First-principles data

## Tl displaced from its lattice site in AlAs at +2% strain
VASP (LDA) results
threshold displacement energy (TDE): 10.8 eV
formation energy E_f of the Frenkel pair: 5.67 eV
return barrier: 0.122 eV
relaxation volume of the pair: -0.403 Å^3